Calculated properties

1. Co₂P (dicobalt phosphide) (space group Fm-3m): DFT-PBEsol bulk modulus 251 GPa
2. ZrTaC₂ (space group P4/mmm): DFT-PBEsol bulk modulus 289 GPa
3. CdTe (space group Cmc21): DFT-PBEsol bulk modulus 41 GPa; vs measured: CdTe (zincblende, F-43m): bulk modulus = 42.4 GPa
4. zinc-blende gallium phosphide (space group F-43m), +1.2% isotropic strain within the (001) plane: DFT-PBEsol bulk modulus 80 GPa; vs measured: unstrained GaP (zincblende, F-43m): bulk modulus = 88.2 GPa (ultrasonic)
5. YGaN₂ (space group P-4m2): LAK bulk modulus 134 GPa
6. TaNbGe (space group P3m1): DFT-r2SCAN bulk modulus 163 GPa
7. Zn₃CdO₄ (space group Pm-3m): DFT (LDA) bulk modulus 195 GPa
8. Ba₂SrHg₃ (space group P-3m1): DFT-PBEsol bulk modulus 30 GPa
9. tungsten aluminum boride MAB phase: DFT-PBEsol bulk modulus 239 GPa
10. AlBNAs (space group R3m): PET-OMAD-S (machine-learned potential) bulk modulus 147 GPa
11. wurtzite aluminum nitride (space group P6₃mc), [11-20] axis strained uniaxially by -1.5%: DFT-PBEsol bulk modulus 208 GPa; vs measured: unstrained AlN (wurtzite, P63mc): bulk modulus = 220 GPa
12. MoTiN₂ (space group P-6m2): MACE-MPA-0 (machine-learned potential) bulk modulus 266 GPa
13. Pb₂SnS₂Se (space group P-3m1): rev-vdW-DF2 bulk modulus 51 GPa
14. CdPb₃F₈ (space group Pm-3m): DFT-PBEsol bulk modulus 84 GPa
15. RbKTe (space group F-43m): DFT-PBE bulk modulus 12 GPa
16. WRuRhAl (space group P4mm): DFT-PBEsol bulk modulus 263 GPa
17. TaWGe₄ (space group P4/mmm): PET-MAD-S 1.6 (machine-learned potential) bulk modulus 154 GPa
18. RbO (space group P6₃/mmc): DFT-PBEsol bulk modulus 28 GPa
19. ScInAl2N4 (space group R3m): PET-OMat-S (machine-learned potential) bulk modulus 208 GPa
20. HfRuPtSi₂ (space group I-4m2): DFT-r2SCAN bulk modulus 214 GPa
21. L12 ZrAl3 (space group Pm-3m): PET-OMat-S (machine-learned potential) bulk modulus 105 GPa
22. zinc-blende CdS (space group F-43m): DFT-PBE bulk modulus 53 GPa; vs measured: CdS (P63mc): bulk modulus = 62 GPa
23. rhombohedral potassium niobate (space group R3m): DFT-PBEsol bulk modulus 134 GPa; vs measured: KNbO3 (orthorhombic, Amm2): bulk modulus = 143 GPa (300 K, isothermal, Murnaghan fit to 12 GPa, high-pressure X-ray diffraction)
24. MgAgAs-type LuNiSb: PET-OMAD-S (machine-learned potential) bulk modulus 107 GPa